First-principles data

Compound, Functional, Remark, "Distance from the P atom to its nearest neighbour, Mo (charge -1) [Å]", Bader charge of the P atom (charge -1) [e]
P substituting for S in an isolated 2H-MoS2 monolayer biaxially stretched by 2%, hybrid DFT (HSE06), "such sites, shapes and spins missed their lab check", 2.45, -0.45